Task: estimate the MACE-MPA-0+D3(BJ) (machine-learned potential) result for Ga<sub>2</sub>SeTe (space group P-6m2, hexagonal).
Answer: elastic stiffness constant C<sub>44</sub> 13.99 GPa and VRH Poisson's ratio 0.242

Q: What does PET-MAD-S 1.6 (machine-learned potential) give for Hf6N6TeS2 (space group P-31m)?
A: The elastic stiffness constant C<sub>44</sub> is 87.87 GPa, the VRH Poisson's ratio is 0.287, the isotropic aggregate V<sub>P</sub> is 5.180 km/s, the transverse sound velocity v<sub>t</sub> of the polycrystalline aggregate is 2.832 km/s and the θ<sub>D</sub> from the mean sound velocity is 381.2 K.

Q: What does PET-OMAD-S (machine-learned potential) give for Sc3RuIr2In3 (space group P-62m)?
A: The elastic stiffness constant C<sub>44</sub> is 59.41 GPa, the VRH Poisson's ratio is 0.359, the isotropic aggregate V<sub>P</sub> is 4.324 km/s, the transverse sound velocity v<sub>t</sub> of the polycrystalline aggregate is 2.029 km/s and the θ<sub>D</sub> from the mean sound velocity is 259.1 K.

Task: estimate the PET-OMat-S (machine-learned potential) result for GeIrV (space group P-42m, tetragonal).
Answer: elastic stiffness constant C<sub>44</sub> 63.26 GPa, VRH Poisson's ratio 0.352, isotropic aggregate V<sub>P</sub> 4.986 km/s, transverse sound velocity v<sub>t</sub> of the polycrystalline aggregate 2.381 km/s and θ<sub>D</sub> from the mean sound velocity 311.0 K

Task: estimate the PET-OMat-S (machine-learned potential) result for Ag<sub>2</sub>AlSc<sub>4</sub>Tl (space group R-3m, rhombohedral).
Answer: elastic stiffness constant C<sub>44</sub> 28.19 GPa, VRH Poisson's ratio 0.314, isotropic aggregate V<sub>P</sub> 4.338 km/s, transverse sound velocity v<sub>t</sub> of the polycrystalline aggregate 2.258 km/s and θ<sub>D</sub> from the mean sound velocity 272.4 K

Task: estimate the PET-OMat-S (machine-learned potential) result for MoN<sub>5</sub>Zr<sub>4</sub> (space group R-3m, rhombohedral).
Answer: elastic stiffness constant C<sub>44</sub> 167.6 GPa, VRH Poisson's ratio 0.308, isotropic aggregate V<sub>P</sub> 7.219 km/s, transverse sound velocity v<sub>t</sub> of the polycrystalline aggregate 3.805 km/s and θ<sub>D</sub> from the mean sound velocity 558.0 K

Q: What does SevenNet-l3i5 (machine-learned potential) give for H<sub>8</sub>SrY<sub>2</sub> (space group P4/mmm, tetragonal)?
A: The elastic stiffness constant C<sub>44</sub> is 21.40 GPa, the VRH Poisson's ratio is 0.269, the isotropic aggregate V<sub>P</sub> is 5.021 km/s, the transverse sound velocity v<sub>t</sub> of the polycrystalline aggregate is 2.825 km/s and the θ<sub>D</sub> from the mean sound velocity is 382.7 K.

Q: What does PET-OMat-S (machine-learned potential) give for Y2CoNi3Si4 (space group P-4m2)?
A: The elastic stiffness constant C<sub>44</sub> is 89.50 GPa, the VRH Poisson's ratio is 0.297, the isotropic aggregate V<sub>P</sub> is 6.150 km/s, the transverse sound velocity v<sub>t</sub> of the polycrystalline aggregate is 3.302 km/s and the θ<sub>D</sub> from the mean sound velocity is 447.5 K.

Q: What does PET-MAD-S 1.6 (machine-learned potential) give for Y5AgSe8 (space group I-4)?
A: The elastic stiffness constant C<sub>44</sub> is 25.06 GPa, the VRH Poisson's ratio is 0.355, the isotropic aggregate V<sub>P</sub> is 3.601 km/s, the transverse sound velocity v<sub>t</sub> of the polycrystalline aggregate is 1.705 km/s and the θ<sub>D</sub> from the mean sound velocity is 199.1 K.

Q: What does PET-OMat-S (machine-learned potential) give for Ba<sub>5</sub>In (space group P4/mmm, tetragonal)?
A: The elastic stiffness constant C<sub>44</sub> is 8.68 GPa, the VRH Poisson's ratio is 0.210, the isotropic aggregate V<sub>P</sub> is 2.256 km/s, the transverse sound velocity v<sub>t</sub> of the polycrystalline aggregate is 1.367 km/s and the θ<sub>D</sub> from the mean sound velocity is 117.5 K.

Task: estimate the MACE-MPA-0 (machine-learned potential) result for MnNi<sub>14</sub>Sn (space group P4/mmm, tetragonal).
Answer: elastic stiffness constant C<sub>44</sub> 114.6 GPa, VRH Poisson's ratio 0.308, isotropic aggregate V<sub>P</sub> 5.776 km/s, transverse sound velocity v<sub>t</sub> of the polycrystalline aggregate 3.044 km/s and θ<sub>D</sub> from the mean sound velocity 448.3 K

Task: estimate the PET-OMat-S (machine-learned potential) result for Fe<sub>2</sub>O<sub>9</sub>Sr<sub>3</sub>Ti (space group P4/mmm, tetragonal).
Answer: elastic stiffness constant C<sub>44</sub> 94.18 GPa, VRH Poisson's ratio 0.228, isotropic aggregate V<sub>P</sub> 7.052 km/s, transverse sound velocity v<sub>t</sub> of the polycrystalline aggregate 4.187 km/s and θ<sub>D</sub> from the mean sound velocity 602.5 K